Simulation summary

Formula; Case; Theory; Remark; Mean optical permittivity
tetragonal (P42/nmc) ZrO2 with Gd on 12.5% of the cation sites, Ti on 6.25% of the cation sites and compensating vacancies on 3.12% of the O sites; stress-free, one quasi-random Zr26Gd4Ti2O62 cell; DFT (r2SCAN); "not checked against measurements; the tetragonal cell is distorted, and is tetragonal only on average; the cell is held, and may deform if free"; 5.02
monoclinic (P21/c) ZrO2 with Sb on 6.25% of the cation sites and compensating vacancies on 1.56% of the O sites; stress-free, one quasi-random Zr30Sb2O63 cell; DFT (r2SCAN); not checked against measurements; 4.97
t-ZrO2:Be (P42/nmc) with 3.12% Be on the cation sublattice and 1.56% charge-compensating V_O on the O sublattice; in-plane cell vectors of the polar phase's (111) plane scaled by -2% biaxial strain, own orientation of lowest energy, one special quasi-random Zr31BeO63 cell; DFT (PBEsol); not checked against measurements; 5.45
monoclinic (P21/c) Hf0.5Zr0.5O2 with S on 6.25% of the anion sites; stress-free, one quasi-random Hf16Zr16O60S4 cell; DFT (LDA); not checked against measurements; 5.72
Hf0.5Zr0.5O2:Sc,Ta (3.12 and 3.12 cat%, respectively) in the monoclinic P21/c phase; zero stress, one Hf15Zr15ScTaO64 special quasirandom structure (SQS); DFT (r2SCAN); not checked against measurements; 4.72
polar orthorhombic (Pca21) HfO2 with Al on 3.12% of the cation sites and Nb on 3.12% of the cation sites; stress-free, one quasi-random Hf30AlNbO64 cell; r2SCAN+rVV10; not checked against measurements; 4.76
monoclinic (P21/c) Hf0.5Zr0.5O2 with Ge on 18.8% of the cation sites; stress-free, one quasi-random Hf13Zr13Ge6O64 cell; r2SCAN+rVV10; "not checked against measurements; the monoclinic phase is strongly distorted"; 4.62
polar orthorhombic (space group No. 29) ZrO2 co-substituted with La (6.25% of cation sites) and Si (3.12% of cation sites) plus compensating O-site vacancies (1.56% of O sites); zero stress, one Zr29La2SiO63 special quasirandom structure (SQS); DFT (LDA); "not checked against measurements; the polar phase is strongly distorted; the cell is held, and may deform if free"; 5.37
monoclinic (P21/c) Hf0.5Zr0.5O2 with Sc on 6.25% of the cation sites and W on 3.12% of the cation sites; stress-free, one quasi-random Zr15Hf14Sc2WO64 cell; hybrid DFT (HSE06); not checked against measurements; 4.43
ZrO2:Sc,V (6.25 and 6.25 cat%, respectively) in the monoclinic P21/c phase; zero stress, one Zr28Sc2V2O64 special quasirandom structure (SQS); DFT (PBEsol); not checked against measurements; 5.54
polar Pca2₁ phase of ZrO2 with 6.25 cat.% Si; zero stress, one Zr30Si2O64 special quasirandom structure (SQS); hybrid DFT (HSE06); "not checked against measurements; the polar phase is strongly distorted"; 4.56
vacancy-compensated N-doped tetragonal ZrO2 (P42/nmc), with N on 3.12% of anion sites and vacancies on 1.56% of O sites; epitaxially constrained to the polar phase's +2% biaxially strained (001) plane, in its own most stable orientation, Zr32O61N2 cell; DFT (r2SCAN); "not checked against measurements; the tetragonal cell is distorted, and is tetragonal only on average"; 4.88
ZrO2, tetragonal, S.G. P42/nmc, 6.25% of cation sites occupied by Ge; in-plane cell vectors of the polar phase's (001) plane scaled by -2% biaxial strain, own orientation of lowest energy, one special quasi-random Zr30Ge2O64 cell; DFT (LDA); not checked against measurements; 5.52
t-ZrO2:Ba (P42/nmc) with 3.12% Ba on the cation sublattice and 1.56% charge-compensating V_O on the O sublattice; in-plane cell vectors of the polar phase's (111) plane scaled by +2% biaxial strain, own orientation of lowest energy, one special quasi-random Zr31BaO63 cell; DFT (r2SCAN); "not checked against measurements; the tetragonal cell is distorted, and is tetragonal only on average"; 4.99
monoclinic (P21/c) ZrO2 with N on 3.12% of the anion sites and H on 3.12% of the anion sites; fully relaxed Zr32O60N2H2 supercell; DFT (PBEsol); not checked against measurements; 5.44
tetragonal (P42/nmc) HfO2 with Ce on 6.25% of the cation sites; clamped to the polar phase's (111) plane at +1% biaxial strain, in its own lowest orientation, one quasi-random Hf30Ce2O64 cell; r2SCAN+rVV10; "not checked against measurements; the tetragonal cell is distorted, and is tetragonal only on average; the atoms moved further after the cell was relaxed, which leaves some stress"; 4.87
Al/Nb co-substituted Pca2₁ ZrO2 (Al on 12.5% of cation sites, Nb on 12.5% of cation sites); zero stress, one Zr24Al4Nb4O64 special quasirandom structure (SQS); r2SCAN+rVV10; not checked against measurements; 4.99
monoclinic (P21/c) Hf0.5Zr0.5O2 with Y on 3.12% of the cation sites, Gd on 3.12% of the cation sites and compensating vacancies on 1.56% of the O sites; stress-free, one quasi-random Hf15Zr15YGdO63 cell; r2SCAN+rVV10; not checked against measurements; 4.65
monoclinic (P21/c) HfO2 with La on 12.5% of the cation sites and compensating vacancies on 3.12% of the O sites, with the dopants clustered on neighbouring sites; fully relaxed Hf28La4O62 supercell; r2SCAN+rVV10; not checked against measurements; 4.53
polar Pca2₁ phase of Hf0.5Zr0.5O2 with 3.12 cat.% Te; zero stress, one Zr16Hf15TeO64 special quasirandom structure (SQS); DFT (LDA); not checked against measurements; 5.43
polar orthorhombic (Pca21) ZrO2 with Zn on 3.12% of the cation sites and compensating vacancies on 1.56% of the O sites; zero stress, one Zr31ZnO63 special quasirandom structure (SQS); DFT (r2SCAN); not checked against measurements; 4.98
polar o-phase of Hf0.5Zr0.5O2 (space group Pca2_1) doped with Mo at 12.5% of cation sites and charge-balanced by vacancies on 6.25% of cation sites; zero stress, one Zr14Hf12Mo4O64 special quasirandom structure (SQS); DFT (PBEsol); not checked against measurements; 5.56
tetragonal (P42/nmc) Hf0.5Zr0.5O2 with La on 3.12% of the cation sites, Ga on 3.12% of the cation sites and compensating vacancies on 1.56% of the O sites; stress-free, one quasi-random Hf15Zr15LaGaO63 cell; DFT (PBEsol); "not checked against measurements; the tetragonal cell is distorted, and is tetragonal only on average; the cell is held, and may deform if free"; 5.30
tetragonal (P42/nmc) ZrO2 with Si on 6.25% of the cation sites and Ce on 6.25% of the cation sites; stress-free, one quasi-random Zr28Si2Ce2O64 cell; DFT (r2SCAN); "not checked against measurements; the tetragonal cell is distorted, and is tetragonal only on average; the cell is held, and may deform if free"; 5.06
(In, Nb)-codoped t-HfO2 (P42/nmc) with dopants on 6.25% and 6.25% of cation sites, respectively; zero stress, one Hf28In2Nb2O64 special quasirandom structure (SQS); DFT (r2SCAN); "not checked against measurements; the tetragonal cell is distorted, and is tetragonal only on average"; 4.77
monoclinic P21/c ZrO2 with 18.8% cation-site Bi doping and 4.69% of O sites vacant for charge compensation; zero stress, one Zr26Bi6O61 special quasirandom structure (SQS); r2SCAN+rVV10; not checked against measurements; 5.18
monoclinic P21/c HfO2 with 18.8% cation-site Yb doping and 4.69% of O sites vacant for charge compensation; zero stress, one Hf26Yb6O61 special quasirandom structure (SQS); hybrid DFT (HSE06); not checked against measurements; 4.09
m-phase HfO2 (P21/c) with a zirconium content of 75% of all cations; zero stress, one Zr24Hf8O64 special quasirandom structure (SQS); DFT (PBEsol); not checked against measurements; 5.22
t-ZrO2:Sc (P42/nmc) with 6.25% Sc on the cation sublattice and 1.56% charge-compensating V_O on the O sublattice; in-plane cell vectors of the polar phase's (111) plane scaled by +2% biaxial strain, own orientation of lowest energy, one special quasi-random Zr30Sc2O63 cell; r2SCAN+rVV10; "not checked against measurements; the tetragonal cell is distorted, and is tetragonal only on average"; 4.99
tetragonal (P42/nmc) ZrO2 with Mg on 6.25% of the cation sites and compensating vacancies on 3.12% of the O sites; clamped to the polar phase's (001) plane at 0% biaxial strain, in its own lowest orientation, one quasi-random Zr30Mg2O62 cell; DFT (PBEsol); "not checked against measurements; the tetragonal cell is distorted, and is tetragonal only on average"; 5.36
tetragonal (P42/nmc) ZrO2 with Ca on 9.38% of the cation sites and compensating vacancies on 4.69% of the O sites; stress-free, one quasi-random Zr29Ca3O61 cell; DFT (PBEsol); "not checked against measurements; the tetragonal cell is distorted, and is tetragonal only on average"; 5.35
tetragonal ZrO2 in P42/nmc with Al at 12.5% and Ti at 6.25% of the cation sites and O vacancies at 3.12% of the O sites for charge neutrality; zero stress, one Zr26Al4Ti2O62 special quasirandom structure (SQS); DFT (LDA); not checked against measurements; 5.28